Calculated properties

| compound | case | functional | remark | result |
|---|---|---|---|---|
| N substituting for O near the a-HfO2/a-InGa3Zn2O8 interface | site in the amorphous InGa3Zn2O8 film, 0.6 Å off interface 1, bonds to 1 gallium, 1 hafnium and 1 zinc | TASK | one site in one model; includes a wider rearrangement of the stack; not converged with the cell's size; an unsure charge correction; the same calculation in HSE06 missed its lab check | +5/+3 trap level above the valence band edge of amorphous InGa3Zn2O8 1.71 eV |
| interstitial In near the interface of amorphous Al2O3 on amorphous InGa3Zn2O8 | 2.8 Å into the amorphous InGa3Zn2O8 from interface 1, bonded to 6 O at charge +3, bonded to 1 Ga + 3 O at charge +1 | HISS | one site in one model; a metastable level in HSE06; the glass itself may hold the carrier; the same calculation in HSE06 missed its lab check | +2/+1 trap level above the valence band edge of amorphous InGa3Zn2O8 3.14 eV |